DFT results

Calculations on BInN2 (P3m1, trigonal) with DFT (LDA) yield an electron effective mass m* of 0.21 m0. With DFT-PBE, we obtain for Ba3In2O6 (I4/mmm, tetragonal) (under biaxial strain of -1.6% in the (100) plane) an electron effective mass m* of 0.31 m0.